First-principles data

formula	space group	theory	nearest-neighbour bond length d(Al–Ge) [Å]	nearest-neighbour bond length d(Pr–Ge) [Å]
Pr<sub>2</sub>Al<sub>3</sub>Ge<sub>4</sub>	Cmce, no. 64	r2SCAN meta-GGA	2.52	3.11